Computed values

## transition structure for formation of MoOClF3 and BCl2F via gas-phase ligand exchange of MoOF4 with BCl3, step 2 of the 2-step path with 2S+1 = 1
ωB97X-D3(BJ) results
distance between the Mo and F atoms whose bond is broken in the reaction: 2.33 Å
Mayer bond index of the Mo-F bond that the reaction cleaves: 0.20
distance between the B and Cl atoms whose bond is broken in the reaction: 2.42 Å
Mayer bond index of the B-Cl bond that the reaction cleaves: 0.32
Mo–Cl separation for the bond created by the reaction: 2.43 Å
Mo-Cl Mayer bond order (bond formed by the reaction): 0.81

## entrance-channel complex of the gas-phase MoF5 + SiCl3 → MoF4 + SiCl3F abstraction, spin triplet
ωB97X-D3(BJ) results
distance between the Mo and F atoms whose bond is broken in the reaction: 1.90 Å
Mayer bond index of the Mo-F bond that the reaction cleaves: 0.77
Si–F separation for the bond created by the reaction: 2.73 Å
Si-F Mayer bond order (bond formed by the reaction): 0.06

## transition state of the gas-phase ligand exchange MoF5 + Al(N(CH3)2)3 → Mo(N(CH3)2)F4 + Al(N(CH3)2)2F, doublet surface, 2-step mechanism, step 2
ωB97X-D3(BJ) results
distance between the Mo and F atoms whose bond is broken in the reaction: 2.25 Å
Mayer bond index of the Mo-F bond that the reaction cleaves: 0.33
distance between the Al and N atoms whose bond is broken in the reaction: 1.99 Å
Mayer bond index of the Al-N bond that the reaction cleaves: 0.52
Mo–N separation for the bond created by the reaction: 2.06 Å
Mo-N Mayer bond order (bond formed by the reaction): 0.80

## the gas-phase abstraction MoO2F2 + SiCl3 → MoO2F + SiCl3F
ωB97X-D3(BJ) results
Mo–F bond distance (reacting bond, first reactant): 1.84 Å
MBO(Mo–F) for the reacting bond in the first reactant: 0.82
first reactant's Hirshfeld charge on molybdenum: 1.10 e